Calculated properties

CaMg2N2 in P-3m1, temperature: 300; Boltzmann equation in r2SCAN; avg. lattice thermal conductivity (LTC) at room temperature with the r2SCAN meta-GGA 15.6 W/m-K; lowest principal lattice thermal conductivity at room temperature from the phonon Boltzmann equation with r2SCAN force constants 13.25 W/m-K; ratio of largest to smallest principal lattice thermal conductivity at room temperature from the phonon Boltzmann equation at the r²SCAN level 1.26; mean relative phonon linewidth at room temperature (BTE, r2SCAN) 1.57 %; coherence fraction κ_C/(κ_P + κ_C) at room temperature from r2SCAN BTE calculations 2.00 %
F12 S2 Si1 in R-3m; HSE06+D3; volume per atom 15.7 A^3/atom